1. tetragonal SmIrSi3 (I4mm): r²SCAN zz component of the Ir electric-field-gradient tensor in its principal axis system -10.1 ×10²¹ V/m², electric field gradient asymmetry η at the iridium nucleus 0.00, magnitude of C_Q(Ir) 198 MHz, highest Ir NQR frequency 99.2 MHz
2. Ti5Co4Zn (P4/mmm): r²SCAN with spin–orbit coupling magnetocrystalline anisotropy energy per unit volume -0.066 MJ/m³, MCA energy -0.014 meV per magnetic atom
3. hexagonal Pt3In2 (P6_3/mmc): r²SCAN with spin–orbit coupling (remark: The undoped crystal's own electrons and holes change the coefficient by 10 μV/K or more up to 10²¹ per cm³ at 300 K, up to 10²¹ at 600 K and up to 10²¹ at 900 K, and the second set's often at heavier doping and lower temperature too. Those values, of which some even have their sign reversed, hang on the overlap, and on giving electrons and holes the same relaxation time) intrinsic S_aa(300 K) -4 uV/K, intrinsic S_aa(600 K) -8 uV/K
4. AgCuTiTe3 (C2/m), electrons: HSE06 with spin–orbit coupling Seebeck coefficient at 600 K and a carrier concentration of 1e+18 cm⁻³ -36 uV/K
5. tetragonal Ba2PtAg3In4 (P-4m2): r²SCAN zz component of the Pt electric-field-gradient tensor in its principal axis system 15.1 ×10²¹ V/m², electric field gradient asymmetry η at the platinum nucleus 0.00
6. orthorhombic VCoRuIr (Pmmm): r²SCAN zz component of the Ir electric-field-gradient tensor in its principal axis system 9.24 ×10²¹ V/m², electric field gradient asymmetry η at the iridium nucleus 0.50, magnitude of C_Q(Ir) 182 MHz, highest Ir NQR frequency 94.9 MHz
7. monoclinic SrSn(PO4)2 (C2/c), point defect Sb_Sn, in the growth regime where the defect forms most readily: r²SCAN with HSE06 band edges defect formation energy at mid-gap 0.29 eV
8. monoclinic CuGaTeS (Cc): r²SCAN hole polaron effective mass 0.43 m_0
9. monoclinic LaIrC2 (Cc), iridium-193 Mössbauer spectra: r²SCAN quadrupole splitting ΔE_Q of Ir 8.66 mm/s, zz component of the Ir electric-field-gradient tensor in its principal axis system 55.8 ×10²¹ V/m², electric field gradient asymmetry η at the iridium nucleus 0.21
10. GaSb/InSb0.6875P0.3125 heterojunction, (001) orientation, at the in-plane lattice constant of InSb0.6875P0.3125: HSE06 with spin–orbit coupling CBM of InSb0.6875P0.3125 relative to GaSb -0.124 eV, calculated bandgap of InSb0.6875P0.3125 0.218 eV
11. orthorhombic Ca5NbN4F2 (Amm2): HSE06 calculated minimum direct energy gap 1.22 eV
12. tetragonal Cs2MnICl6 (I4/mmm): r²SCAN+U+rVV10 shifted to the HSE06 gap index of refraction n for 589 nm light 1.57, direct-transition absorption coefficient α(589 nm) 31 per μm
13. hexagonal Fe2(SeO3)3 (P6_3/m): r²SCAN with spin–orbit coupling orbital magnetic moment of iron with spins along c 0.016 μ_B, Fe orbital moment for magnetization along the a axis 0.017 μ_B
14. Ta5VSn2 (P-4m2): r²SCAN with spin–orbit coupling orbital magnetic moment of vanadium with spins along c -0.107 μ_B, V orbital moment for magnetization along the a axis -0.140 μ_B
15. orthorhombic Li2GeO3 (Cmc2_1), point defect Li_Ge, in the growth regime where the defect forms most readily: r²SCAN with HSE06 band edges defect formation energy at mid-gap 3.09 eV
16. Li3CaMnN3 (R-3): r²SCAN magnetic transition temperature (MFA) 427 K, Weiss temperature θ_W -424 K, spin-wave velocity along the fastest direction 15 km s⁻¹, minimum magnon velocity v_min 7.6 km s⁻¹
17. rhombohedral Na2Mn(CO3)2 (R-3): r²SCAN with spin–orbit coupling magnetocrystalline anisotropy energy per unit volume 0.0023 MJ/m³, MCA energy 0.0017 meV per magnetic atom
18. double perovskite NaPr2IrO6: r²SCAN magnitude of C_Q(Ir) 565 MHz, highest Ir NQR frequency 284 MHz
19. tetragonal Sc4Co3Ni (P4/mmm): r²SCAN with spin–orbit coupling magnetocrystalline anisotropy energy per unit volume -0.010 MJ/m³, MCA energy -0.0027 meV per magnetic atom
20. ZnSc2O4 spinel, point defect Zn_i, in the growth regime where the defect forms most readily: r²SCAN with HSE06 band edges (remark: further charges may be stable) defect formation energy at mid-gap 0.44 eV
21. monoclinic RaGd2F8 (C2/m): r²SCAN with spin–orbit coupling orbital moment μ_L of Gd for b-axis magnetisation 0.014 μ_B, orbital moment μ_L of Gd for spins parallel to [1 0 −0.80] 0.014 μ_B
22. monoclinic Pd3Au2Bi2 (C2/m), gold-197 Mössbauer spectra: r²SCAN quadrupole splitting ΔE_Q of Au -1.21 mm/s, zz component of the Au electric-field-gradient tensor in its principal axis system -10.6 ×10²¹ V/m², electric field gradient asymmetry η at the gold nucleus 0.71
23. tetragonal Sr2MnMoO6 (I4/m): r²SCAN+U root-mean-square displacement of oxygen along the c axis at 298 K 0.099 Å, rms thermal displacement of O atoms normal to the c axis at 298 K 0.093 Å
24. orthorhombic CrNi2Ir (Pmm2): r²SCAN magnitude of C_Q(Ir) 173 MHz, highest Ir NQR frequency 97.4 MHz